## CuInSTe (I212121)
r²SCAN results
ΔHf: -0.5 eV/atom

## rhombohedral Cd3Hg2S4Se (R3m, #160)
WC results
remark: doubtful: it includes the strain energy of another functional's geometry
ΔHf: -0.4 eV/atom

## rhombohedral In3Ga2Tl2P7 (R3m, #160)
PET-OMat-S (machine-learned potential) results
ΔHf: -0.1 eV/atom

## Mg2Zn3S2Se3 (R3m)
PBEsol results
ΔHf: -0.9 eV/atom

## Ba2H2BrCl3 (Pm)
N12 results
ΔHf: -1.8 eV/atom

## monoclinic Cs2CN2 (C2/m, #12)
rVV10 results
remark: doubtful: it includes the strain energy of another functional's geometry
ΔHf: -0.6 eV/atom

## tetragonal Mg3Rh2Cu (P4/mmm, #123)
PBEsol results
ΔHf: -0.3 eV/atom

## orthorhombic Al2Sn2Se3S (Fmm2, #42)
revTPSS results
remark: doubtful: it includes the strain energy of another functional's geometry
ΔHf: -0.7 eV/atom

## triclinic CuAgIn2Se2Te2 (P1, #1)
PBEsol results
ΔHf: -0.3 eV/atom

## hexagonal Zr3Ti3CoSe2 (P-62m, #189)
rev-vdW-DF2 results
ΔHf: -0.8 eV/atom

## monoclinic Be2Si2Bi3Sb (C2, #5)
r2SCAN+D3(BJ) results
remark: doubtful: it includes the strain energy of another functional's geometry
ΔHf: 0.2 eV/atom

## orthorhombic ZrTi2Si6 (C222, #21)
HSE06 results
ΔHf: -0.5 eV/atom